At the binary-encounter-Bethe (BEB) theory on G0W0 levels//ωB97X-D3(BJ) level, gaseous Mo(CO)(PF3) (name: carbonyl(trifluorophosphine)molybdenum) (remark: not checked against measurements; a ground state's spin is unsure) shows a total cross section for ionization by electron impact at 50 eV of 15.0 Å², a total cross section for ionization by electron impact at 70 eV of 16.2 Å², a total cross section for ionization by electron impact at 100 eV of 16.3 Å², a total cross section for ionization by electron impact at 200 eV of 13.7 Å², a total cross section for ionization by electron impact at 500 eV of 8.47 Å² and a total cross section for ionization by electron impact at 1000 eV of 5.25 Å².
At the binary-encounter-Bethe (BEB) theory on G0W0 levels//ωB97X-D3(BJ) level, gaseous Mn(CO)5 (name: pentacarbonylmanganese) (remark: not checked against measurements) shows a total cross section for ionization by electron impact at 50 eV of 16.1 Å², a total cross section for ionization by electron impact at 70 eV of 18.1 Å², a total cross section for ionization by electron impact at 100 eV of 18.7 Å², a total cross section for ionization by electron impact at 200 eV of 16.4 Å², a total cross section for ionization by electron impact at 500 eV of 10.4 Å² and a total cross section for ionization by electron impact at 1000 eV of 6.54 Å².
At the binary-encounter-Bethe (BEB) theory on G0W0 levels//ωB97X-D3(BJ) level, gaseous SiH2(OMe2) (name: (dimethyl ether)dihydridosilicon) (remark: not checked against measurements) shows a total cross section for ionization by electron impact at 50 eV of 12.4 Å², a total cross section for ionization by electron impact at 70 eV of 12.8 Å², a total cross section for ionization by electron impact at 100 eV of 12.1 Å², a total cross section for ionization by electron impact at 200 eV of 9.37 Å², a total cross section for ionization by electron impact at 500 eV of 5.39 Å² and a total cross section for ionization by electron impact at 1000 eV of 3.25 Å².
At the binary-encounter-Bethe (BEB) theory on G0W0 levels//ωB97X-D3(BJ) level, gaseous MoCp(CO)(NO) (name: carbonyl(cyclopentadienyl)(nitrosyl)molybdenum) (remark: not checked against measurements) shows a total cross section for ionization by electron impact at 50 eV of 23.1 Å², a total cross section for ionization by electron impact at 70 eV of 24.5 Å², a total cross section for ionization by electron impact at 100 eV of 24.0 Å², a total cross section for ionization by electron impact at 200 eV of 19.4 Å², a total cross section for ionization by electron impact at 500 eV of 11.6 Å² and a total cross section for ionization by electron impact at 1000 eV of 7.05 Å².